DFT results

crystal, space group, system, method, remark, result
TiSnSe2Te2, P2/m, "neutral Se vacancy, 24-atom cell, from the pure elements", HSE06+D3(BJ), doubtful: it includes the strain energy of another functional's geometry, ΔEf 1.25 eV
Mo1 N1 Zr1, P4/nmm, "(100) facet, 4.8 Å film", r2SCAN, -, electron work function 3.45 eV
gadolinium pyrosilicate, P2₁/c, -, PBEsol, -, largest local magnetic moment (spin contribution) 6.861 Bohr magnetons
As1 La1 Pt1, P6₃/mmc, -, PBEsol, -, density of states N(E) averaged over approximately EF ± 0.4 eV 0.377 states/eV per atom
Hf2ZrRu3Ge2Si, Amm2, -, MACE-MPA-0 (machine-learned potential), doubtful: the cell and its end members may not have kept one structure, mixing energy relative to Hf₃Ru₃Ge₂Si and Zr₃Ru₃Ge₂Si in the P6̄2m structure -0.508 meV/atom
Al1 Ni4 Si3 Y2, P4̄m2, -, PBEsol+DMFT, -, largest lasting magnetic moment of any d shell in the paramagnetic regime 0.087 Bohr magnetons; largest instantaneous d-electron local moment 1.001 Bohr magnetons
Al3 Cu1 La3 Si2, P31m, "In-on-Si substitution (InSi), 1 in 6", PBEsol, -, substitution energy 0.81 eV
Fe2 Te1, P3̄m1, "ultrathin sheet, 1 layer", LDA, doubtful, cleavage energy Ecl 0.34 J/m^2